Computed values

r²SCAN+U predicts that the chromium vanadium oxide Cr$_{2}$VO$_{5}$ (I4$_{1}$/amd) has an effective density of states for holes at T = 300 K of 1.4e+19 cm^-3, an energy offset ΔE to the next same-spin valence band of 0.98 eV and a depth of the opposite-spin valence-band top below the VBM of 2.62 eV.
r²SCAN+rVV10 gives Fe(C3H6O)2(SCN)2 (P-1) an effective density of states for holes at T = 300 K of 8.8e+20 cm^-3, an energy offset ΔE to the next same-spin valence band of 1.94 eV and a depth of the opposite-spin valence-band top below the VBM of 0.74 eV.
r²SCAN+rVV10 gives Rb3ScNp2Te6 (C2/m) an effective density of states for holes at T = 300 K of 9.4e+18 cm^-3, an energy offset ΔE to the next same-spin valence band of 0.12 eV and a depth of the opposite-spin valence-band top below the VBM of 0.87 eV.
r²SCAN+rVV10 predicts that Ra2CuCl6 (P21/c) has an effective density of states for holes at T = 300 K of 3.7e+20 cm^-3, an energy offset ΔE to the next same-spin valence band of 0.00 eV and a depth of the opposite-spin valence-band top below the VBM of 0.08 eV.